DFT results

| compound | system | functional | remark | ⁶⁹Ga isotropic hyperfine coupling [MHz] | axial hyperfine coupling constant b of ⁶⁹Ga (with A∥ = a + 2b) [MHz] |
|---|---|---|---|---|---|
| zinc-blende GaAs | Si–O complex (Si$_\text{Ga}$–O$_\text{As}$), charge +1, spin 1/2, about C1 symmetry, nucleus: Ga with 3 As at 2.45 to 2.48 Å, with the most spin | HSE06 | this charge is never the stable one; the isotropic part lacks core polarization | 1725 | 75.9 |